Calculated properties

As measured, Bi2Se3 (R-3m) has a formation enthalpy of -33.45 kcal/mol (298 K, thermochemical measurement). Calculations on orthorhombic Bi2Se3 [Pnma] with r2SCAN+D4 yield a formation energy from the elements of -0.43 eV atom⁻¹.
Calculations on the (100) surface of Sc2FeRh5B2 [P4/mbm] with RPBE yield a RPBE-calculated hydrogen adsorption energy ΔE_H* of -0.79 eV, a RPBE-calculated sulfur adsorption energy ΔE_S* of -2.571 eV and a RPBE adsorption energy of H relative to that of S of 1.78 eV.
Calculations on orthorhombic CrCoP [Pnma] with r²SCAN (remark: the magnetic order is undecided) yield a magnetization M of 0.47 Bohr magnetons per atom.
With r²SCAN, we obtain for orthorhombic Ca2ZnO3 [Cmc2_1] a G of 32 GPa and an E of 88 GPa.
Calculations on triclinic AgHf8Zr7O32 [P1] with r²SCAN (remark: the magnetic order is undecided) yield a site magnetic moment (max.) of 0.44 Bohr magnetons, a saturation magnetic polarisation J_s of 0.02 T and a ferromagnetic stabilization energy relative to the lowest competing magnetic order of 0.0 meV per magnetic atom.
With PBEsol, we obtain for a (001) slab of orthorhombic CeMgSn [Pnma] a work function Φ of 2.89 eV.
With r²SCAN, we obtain for rhombohedral Li12Ag6In [R-3] a density of 4.44 g cm⁻³, a formation energy with respect to competing phases of 16 meV/atom, a crystal binding energy relative to isolated atoms of 2.20 eV atom⁻¹ and a DOS(E_F) of 0.32 per eV per atom.
With r2SCAN+rVV10, we obtain for tetragonal Sr2Nb5O9 [P4/mmm] a formation energy from the elements of -2.85 eV atom⁻¹.
Calculations on tetragonal ReSi [P4/nmm] with r²SCAN yield a compression modulus of 281 GPa.
With HSE06, we obtain for orthorhombic PbTm2Se4 [Pnma] (remark: 4f levels left out) a calculated min. direct gap of 2.66 eV and a calculated fundamental gap including spin–orbit effects of 2.18 eV.
Calculations on a (010) slab of orthorhombic Ba2MoN3 [Cmce] with RPBE yield a RPBE-calculated carbon adsorption energy ΔE_C* of 2.45 eV.
With r²SCAN, we obtain for a (20-3) slab of monoclinic Sc5O7 [C2/m] a surface energy γ of 1.13 J/m^2.
Calculations on the (101) surface of CaNb2O6 [Pmma] with r²SCAN (remark: about 0.9 eV less on a face of like energy) yield an E_vac − E_CBM (semilocal DFT) of 3.93 eV and a semilocal ionisation potential IP = E_vac − E_V of 6.64 eV.
Calculations on monoclinic Ba5Ru2O9(O2) [C2/c] with r²SCAN yield a compression modulus of 92 GPa.
With r²SCAN, we obtain for a (001) slab of tetragonal GdFeSi [P4/nmm] a surface energy γ of 0.87 J/m^2.
Calculations on a (130) slab of orthorhombic Zr3RuO [Cmcm] with r²SCAN yield a work function Φ of 3.91 eV.
Calculations on Sr2Pb(AsO4)2 [R-3m] with r²SCAN yield a compression modulus of 92 GPa.
With HSE06+D3, we obtain for Tl2NbOF5 [I4mm] a calculated energy gap of 5.64 eV.
With HSE06, we obtain for monoclinic Sr3Ge2Se7 [P2_1/c] a calculated energy gap of 2.50 eV.
With r²SCAN, we obtain for rhombohedral Ba24Nb15O60(SeO4) [R3m] a formation energy from the elements of -3.08 eV atom⁻¹.
With r²SCAN, we obtain for orthorhombic SrCoAl4 [Pmma] a G of 50 GPa and an E of 118 GPa.
Calculations on a (110) slab of tetragonal Sc3Ir4Zn [P4/mmm] with r²SCAN yield a work function Φ of 4.35 eV.
With r2SCAN+rVV10, we obtain for trigonal RbAg2SbS4 [P3_221] a minimum swap energy ΔE_swap over pairs of unlike atoms of 1.37 eV.
With r²SCAN, we obtain for monoclinic Ag2MgSiSe2S2 [C2] a magnetization M of 0.00 Bohr magnetons per atom.
Calculations on triclinic Y6Bi17MoO36 [P1] with HSE06 yield a calculated min. direct gap of 1.52 eV.
Calculations on rhombohedral La2Ga2Se [R-3m] with r²SCAN yield a magnetization M of 0.00 Bohr magnetons per atom.
With r²SCAN, we obtain for rhombohedral HfNb2C2 [R-3m] a compression modulus of 236 GPa.
With r²SCAN, we obtain for a (10-12) slab of hexagonal Ti2Ga [P6_3/mmc] a surface energy γ of 1.86 J/m^2.
Calculations on a chlorine interstitial defect in tetragonal BeZnGe2As4 [I-42m] with a hydrogen-like model (on r2SCAN's band mass) (remark: a hydrogen-like estimate) yield a donor level below the CBM of 0.01 eV and a depth of the deepest CTL from the closest band edge of 0.01 eV.
With r²SCAN, we obtain for HfGeSe [P4/nmm] a magnetization M of 0.00 Bohr magnetons per atom.
With r²SCAN, we obtain for the (11-22) surface of C14 YMg2 [P63/mmc] a work function Φ of 3.47 eV.
With the study of doping limits (r2SCAN, against HSE06's band edges), we obtain for NaMgSb [P4/nmm] an upper limit of the Fermi level under n-type doping, measured down from the CBM of -0.106 eV and a p-type dopability limit above the valence band edge of -0.23 eV.